DFT results

r²SCAN+rVV10 gives a freestanding (100)-oriented antipolar Pbca HfO2 thin film with a thickness of 6 cation layers (indexed with a = 10.0 Å, b = 5.2 Å, c = 5.0 Å, coverage of 2 H2O per 26 Å² on each surface) (remark: not checked against measurements) an interlayer spacing between cation layers 1 and 2 (numbered from the surface, averaged over both faces) of 2.298 Å, an interlayer spacing between cation layers 2 and 3 (numbered from the surface, averaged over both faces) of 2.686 Å and an interlayer spacing between cation layers 3 and 4 (numbered from the surface, averaged over both faces) of 2.302 Å.